First-principles data

crystal & system & functional & remark & result \\
\hline
gaseous BH3(PMe3) & name: trihydrido(trimethylphosphine)boron & binary-encounter-Bethe (BEB) theory on G0W0 levels//ωB97X-D3(BJ) & not checked against measurements & k$_{iz}$ (Maxwellian, T$_e$ = 2 eV) 3.8e-16 m³/s; k$_{iz}$ (Maxwellian, T$_e$ = 3 eV) 3.3e-15 m³/s; k$_{iz}$ (Maxwellian, T$_e$ = 5 eV) 2.3e-14 m³/s; k$_{iz}$ (Maxwellian, T$_e$ = 10 eV) 1.2e-13 m³/s \\
gaseous LaHCl2 & name: dichlorohydridolanthanum & binary-encounter-Bethe (BEB) theory on G0W0 levels//ωB97X-D3(BJ) & not checked against measurements & k$_{iz}$ (Maxwellian, T$_e$ = 2 eV) 5.1e-16 m³/s; k$_{iz}$ (Maxwellian, T$_e$ = 3 eV) 4e-15 m³/s; k$_{iz}$ (Maxwellian, T$_e$ = 5 eV) 2.4e-14 m³/s; k$_{iz}$ (Maxwellian, T$_e$ = 10 eV) 1.1e-13 m³/s \\
gaseous SiH3Et & name: ethylsilane & binary-encounter-Bethe (BEB) theory on G0W0 levels//ωB97X-D3(BJ) & not checked against measurements & k$_{iz}$ (Maxwellian, T$_e$ = 2 eV) 1.7e-16 m³/s; k$_{iz}$ (Maxwellian, T$_e$ = 3 eV) 1.7e-15 m³/s; k$_{iz}$ (Maxwellian, T$_e$ = 5 eV) 1.3e-14 m³/s; k$_{iz}$ (Maxwellian, T$_e$ = 10 eV) 7.4e-14 m³/s \\
gaseous NbO(NH2) & name: amidooxoniobium & binary-encounter-Bethe (BEB) theory on G0W0 levels//ωB97X-D3(BJ) & not checked against measurements & k$_{iz}$ (Maxwellian, T$_e$ = 2 eV) 8.8e-16 m³/s; k$_{iz}$ (Maxwellian, T$_e$ = 3 eV) 4.7e-15 m³/s; k$_{iz}$ (Maxwellian, T$_e$ = 5 eV) 2.2e-14 m³/s; k$_{iz}$ (Maxwellian, T$_e$ = 10 eV) 8.7e-14 m³/s \\
gaseous Ru(O)H2 & name: dihydridooxoruthenium & binary-encounter-Bethe (BEB) theory on G0W0 levels//ωB97X-D3(BJ) & not checked against measurements & k$_{iz}$ (Maxwellian, T$_e$ = 2 eV) 2.6e-16 m³/s; k$_{iz}$ (Maxwellian, T$_e$ = 3 eV) 2e-15 m³/s; k$_{iz}$ (Maxwellian, T$_e$ = 5 eV) 1.3e-14 m³/s; k$_{iz}$ (Maxwellian, T$_e$ = 10 eV) 6.1e-14 m³/s \\
gaseous Ga(SiH3)2 & name: bis(silyl)gallium & binary-encounter-Bethe (BEB) theory on G0W0 levels//ωB97X-D3(BJ) & not checked against measurements & k$_{iz}$ (Maxwellian, T$_e$ = 2 eV) 9.2e-16 m³/s; k$_{iz}$ (Maxwellian, T$_e$ = 3 eV) 5.4e-15 m³/s; k$_{iz}$ (Maxwellian, T$_e$ = 5 eV) 2.8e-14 m³/s; k$_{iz}$ (Maxwellian, T$_e$ = 10 eV) 1.2e-13 m³/s \\
gaseous AlH2Ph & name: dihydrido(phenyl)aluminium & binary-encounter-Bethe (BEB) theory on G0W0 levels//ωB97X-D3(BJ) & not checked against measurements & k$_{iz}$ (Maxwellian, T$_e$ = 2 eV) 6.3e-16 m³/s; k$_{iz}$ (Maxwellian, T$_e$ = 3 eV) 4.8e-15 m³/s; k$_{iz}$ (Maxwellian, T$_e$ = 5 eV) 2.9e-14 m³/s; k$_{iz}$ (Maxwellian, T$_e$ = 10 eV) 1.4e-13 m³/s \\
gaseous Co(CO)(NO) & name: carbonyl(nitrosyl)cobalt & binary-encounter-Bethe (BEB) theory on Hartree-Fock orbitals with an ωB97M-V threshold & not checked against measurements; its ionization threshold is unsure; Hartree-Fock's electronic state differs from DFT's, so it's rougher; spin-contaminated & k$_{iz}$ (Maxwellian, T$_e$ = 3 eV) 1.9e-15 m³/s \\
gaseous Rh(hfac)(C2H4)2 & name: bis(ethylene)(hexafluoroacetylacetonato)rhodium & binary-encounter-Bethe (BEB) theory on G0W0 levels//ωB97X-D3(BJ) & not checked against measurements & k$_{iz}$ (Maxwellian, T$_e$ = 2 eV) 9.2e-16 m³/s; k$_{iz}$ (Maxwellian, T$_e$ = 3 eV) 6.6e-15 m³/s; k$_{iz}$ (Maxwellian, T$_e$ = 5 eV) 4.1e-14 m³/s; k$_{iz}$ (Maxwellian, T$_e$ = 10 eV) 2.2e-13 m³/s \\
gaseous TeH(NiPr2) & name: (diisopropylamido)hydridotellurium & binary-encounter-Bethe (BEB) theory on G0W0 levels//ωB97X-D3(BJ) & not checked against measurements & k$_{iz}$ (Maxwellian, T$_e$ = 2 eV) 1.2e-15 m³/s; k$_{iz}$ (Maxwellian, T$_e$ = 3 eV) 7.8e-15 m³/s; k$_{iz}$ (Maxwellian, T$_e$ = 5 eV) 4.3e-14 m³/s; k$_{iz}$ (Maxwellian, T$_e$ = 10 eV) 2e-13 m³/s \\
gaseous MoF3 & name: molybdenum trifluoride & binary-encounter-Bethe (BEB) theory on G0W0 levels//ωB97X-D3(BJ) & not checked against measurements & k$_{iz}$ (Maxwellian, T$_e$ = 2 eV) 1.3e-16 m³/s; k$_{iz}$ (Maxwellian, T$_e$ = 3 eV) 1.1e-15 m³/s; k$_{iz}$ (Maxwellian, T$_e$ = 5 eV) 7.7e-15 m³/s; k$_{iz}$ (Maxwellian, T$_e$ = 10 eV) 4.5e-14 m³/s \\
gaseous GeCl2(OH2) & name: aquadichlorogermanium & binary-encounter-Bethe (BEB) theory on G0W0 levels//ωB97X-D3(BJ) & not checked against measurements & k$_{iz}$ (Maxwellian, T$_e$ = 2 eV) 3.5e-16 m³/s; k$_{iz}$ (Maxwellian, T$_e$ = 3 eV) 3e-15 m³/s; k$_{iz}$ (Maxwellian, T$_e$ = 5 eV) 2e-14 m³/s; k$_{iz}$ (Maxwellian, T$_e$ = 10 eV) 9.8e-14 m³/s \\
gaseous Zr(OMe)4(OH2) & name: aquatetramethoxozirconium & binary-encounter-Bethe (BEB) theory on Hartree-Fock orbitals with an ωB97M-V threshold & not checked against measurements & k$_{iz}$ (Maxwellian, T$_e$ = 2 eV) 4.7e-16 m³/s; k$_{iz}$ (Maxwellian, T$_e$ = 3 eV) 3.9e-15 m³/s \\
gaseous SnCl(NMe2) & name: chloro(dimethylamido)tin & binary-encounter-Bethe (BEB) theory on Hartree-Fock orbitals with an ωB97M-V threshold & not checked against measurements & k$_{iz}$ (Maxwellian, T$_e$ = 2 eV) 6.2e-16 m³/s; k$_{iz}$ (Maxwellian, T$_e$ = 3 eV) 4.2e-15 m³/s; k$_{iz}$ (Maxwellian, T$_e$ = 5 eV) 2.4e-14 m³/s \\
gaseous Si(CH2SiMe3)(OMe)3 & name: trimethoxy(trimethylsilylmethyl)silane & binary-encounter-Bethe (BEB) theory on G0W0 levels//ωB97X-D3(BJ) & not checked against measurements & k$_{iz}$ (Maxwellian, T$_e$ = 2 eV) 5.8e-16 m³/s; k$_{iz}$ (Maxwellian, T$_e$ = 3 eV) 5.4e-15 m³/s; k$_{iz}$ (Maxwellian, T$_e$ = 5 eV) 3.9e-14 m³/s; k$_{iz}$ (Maxwellian, T$_e$ = 10 eV) 2.2e-13 m³/s \\
gaseous Hacnac & name: 4-methylamino-3-penten-2-one & binary-encounter-Bethe (BEB) theory on G0W0 levels//ωB97X-D3(BJ) & not checked against measurements & k$_{iz}$ (Maxwellian, T$_e$ = 2 eV) 6.7e-16 m³/s; k$_{iz}$ (Maxwellian, T$_e$ = 3 eV) 4.4e-15 m³/s; k$_{iz}$ (Maxwellian, T$_e$ = 5 eV) 2.6e-14 m³/s; k$_{iz}$ (Maxwellian, T$_e$ = 10 eV) 1.4e-13 m³/s \\
gaseous MoF4(NH2) & name: amidotetrafluoromolybdenum & binary-encounter-Bethe (BEB) theory on G0W0 levels//ωB97X-D3(BJ) & not checked against measurements & k$_{iz}$ (Maxwellian, T$_e$ = 2 eV) 8.5e-17 m³/s; k$_{iz}$ (Maxwellian, T$_e$ = 3 eV) 9.5e-16 m³/s; k$_{iz}$ (Maxwellian, T$_e$ = 5 eV) 8.4e-15 m³/s; k$_{iz}$ (Maxwellian, T$_e$ = 10 eV) 5.7e-14 m³/s \\
gaseous B(CH2Ph)Cl2 & name: (benzyl)dichloroborane & binary-encounter-Bethe (BEB) theory on G0W0 levels//ωB97X-D3(BJ) & not checked against measurements & k$_{iz}$ (Maxwellian, T$_e$ = 2 eV) 6.6e-16 m³/s; k$_{iz}$ (Maxwellian, T$_e$ = 3 eV) 5.3e-15 m³/s; k$_{iz}$ (Maxwellian, T$_e$ = 5 eV) 3.4e-14 m³/s; k$_{iz}$ (Maxwellian, T$_e$ = 10 eV) 1.8e-13 m³/s \\
gaseous MoCl(OH) & name: chloro(hydroxo)molybdenum & binary-encounter-Bethe (BEB) theory on G0W0 levels//ωB97X-D3(BJ) & not checked against measurements & k$_{iz}$ (Maxwellian, T$_e$ = 2 eV) 5.2e-16 m³/s; k$_{iz}$ (Maxwellian, T$_e$ = 3 eV) 3.6e-15 m³/s; k$_{iz}$ (Maxwellian, T$_e$ = 5 eV) 2e-14 m³/s; k$_{iz}$ (Maxwellian, T$_e$ = 10 eV) 9.1e-14 m³/s \\
gaseous SnI4 & name: tin tetraiodide & binary-encounter-Bethe (BEB) theory on G0W0 levels//ωB97X-D3(BJ) & not checked against measurements & k$_{iz}$ (Maxwellian, T$_e$ = 2 eV) 1.3e-15 m³/s; k$_{iz}$ (Maxwellian, T$_e$ = 3 eV) 9.9e-15 m³/s; k$_{iz}$ (Maxwellian, T$_e$ = 5 eV) 5.5e-14 m³/s; k$_{iz}$ (Maxwellian, T$_e$ = 10 eV) 2.4e-13 m³/s \\
gaseous PH2(CF3) & name: (trifluoromethyl)phosphine & binary-encounter-Bethe (BEB) theory on G0W0 levels//ωB97X-D3(BJ) & not checked against measurements & k$_{iz}$ (Maxwellian, T$_e$ = 2 eV) 8.5e-17 m³/s; k$_{iz}$ (Maxwellian, T$_e$ = 3 eV) 8.9e-16 m³/s; k$_{iz}$ (Maxwellian, T$_e$ = 5 eV) 7.3e-15 m³/s; k$_{iz}$ (Maxwellian, T$_e$ = 10 eV) 4.6e-14 m³/s \\
gaseous MgCp(CF3) & name: (cyclopentadienyl)(trifluoromethyl)magnesium & binary-encounter-Bethe (BEB) theory on G0W0 levels//ωB97X-D3(BJ) & not checked against measurements & k$_{iz}$ (Maxwellian, T$_e$ = 2 eV) 4.5e-16 m³/s; k$_{iz}$ (Maxwellian, T$_e$ = 3 eV) 3.5e-15 m³/s; k$_{iz}$ (Maxwellian, T$_e$ = 5 eV) 2.2e-14 m³/s; k$_{iz}$ (Maxwellian, T$_e$ = 10 eV) 1.2e-13 m³/s \\
gaseous CFI3 & name: fluorotriiodomethane & binary-encounter-Bethe (BEB) theory on G0W0 levels//ωB97X-D3(BJ) & not checked against measurements & k$_{iz}$ (Maxwellian, T$_e$ = 2 eV) 9.3e-16 m³/s; k$_{iz}$ (Maxwellian, T$_e$ = 3 eV) 6.6e-15 m³/s; k$_{iz}$ (Maxwellian, T$_e$ = 5 eV) 3.7e-14 m³/s; k$_{iz}$ (Maxwellian, T$_e$ = 10 eV) 1.6e-13 m³/s \\
gaseous SCl3 & name: sulfur trichloride & binary-encounter-Bethe (BEB) theory on G0W0 levels//ωB97X-D3(BJ) & not checked against measurements & k$_{iz}$ (Maxwellian, T$_e$ = 2 eV) 3.1e-16 m³/s; k$_{iz}$ (Maxwellian, T$_e$ = 3 eV) 2.8e-15 m³/s; k$_{iz}$ (Maxwellian, T$_e$ = 5 eV) 1.9e-14 m³/s; k$_{iz}$ (Maxwellian, T$_e$ = 10 eV) 1e-13 m³/s \\